Simulation summary

compound, space group, system, theory, remark, result
O3VZn, P-1, "(001) facet, 10.0 Å thick film", MS1, -, net magnetization 0.2 μB per atom
AgPt, P4/nmm, "(110) facet, 5.9 Å thick film", mBEEF, -, work function Φ 4.9 eV
LiBH4 (lithium tetrahydridoborate), Ama2, "Ge_B, 1 of 8 replaced", DFT-PBEsol, -, average distance from the dopant site to its 4 nearest neighbors 1.651 Å; volume change per atom 5.727 %
AlNi8Zr3, Cm, -, HSEsol, -, N(E) within ~0.4 eV of E_F 0.496 states/eV per atom
Br3Ca4ClF2H2, Fmm2, -, HSE06+D3(BJ), -, polycrystalline shear modulus in the Voigt-Reuss-Hill approximation 23.52 GPa; Hill Young's modulus E_H 58.08 GPa; frequency of the highest optical mode at Γ in the computed cell 1048 cm^-1; enthalpy of mixing ΔH_mix from the P-4m2 end members Ca2HFBr2 and Ca2HFCl2 5.630 meV per atom; ν_H 0.235
AlAu3Mn2, P4mm, "(110) facet, 7.1 Å thick film", DFT-HSE06, -, net magnetization 1.5 μB per atom
SSe3TeZn5, R3m, "(11-20) facet, 6.0 Å thick film", DFT-HSE06, -, calculated energy gap 2.9 eV
B-ditantalum pentoxide, C2/c, "In_Ta, 1 of 8 replaced", DFT-r2SCAN, -, net μ_spin per cell 2 Bohr magnetons; maximum local spin moment 0.754 Bohr magnetons
AgAuCl4Cs2F2, Fmmm, -, AM05, doubtful: it includes the strain energy of another functional's geometry, formation energy -1.3 eV per atom
zircon-type yttrium chromate(V), -, "(110) facet, 5.0 Å thick film", BLYP, -, net magnetization 0.2 μB per atom
ordered CdSe0.5Te0.5, Cm, -, DFT-HSE06, -, unit-cell edge length a 16.62 Å; unit-cell parameter b 4.498 Å; cell parameter along the c axis 7.769 Å; mass density 5.582 g/cc; average nearest-neighbor distance ⟨d_NN⟩ 2.713 Å; conventional unit-cell parameter β 117.9 degrees
Hg3Te7Zn4, P1, "Cd_Hg (site 1 of 3), 1 of 6 replaced", DFT-r2SCAN, -, calculated largest energy gap near the Fermi level 0.699 eV; calculated highest occupied to lowest unoccupied eigenvalue gap 0.699 eV